Computed values

As measured, VN (rocksalt, Fm-3m) has a density of 6.04 g/cm³ (X-ray density). According to DFT-r2SCAN, VN [P-62m] has a density of 5.868 g/cc, a mean NN distance of 1.920 Å, a lattice parameter along the a axis of 4.885 Å, a lattice constant c of 2.668 Å and an average distance from the V site to its first coordination shell of 1.993 Å.

According to DFT-PBEsol, ZrAl2Ga [I4/mmm] (remark: without LO-TO splitting) has an ω_max(Γ) of 305 cm⁻¹.

According to MACE-MPA-0+D3(BJ) (machine-learned potential), La2AlInO6 [P21/c] has a bulk modulus B of 172 GPa.

At the DFT-PBEsol level, Zn4SSeTe2 [R3m] shows a CBM effective mass of 0.09 m₀.